Computed values

Compound	Space group	Method	Theoretical band gap [eV]
Ti5Ru4Pd	P4/mmm	DFT-r2SCAN	0.00
ReB2-type tungsten diboride	P6₃/mmc	DFT (LDA)	0.00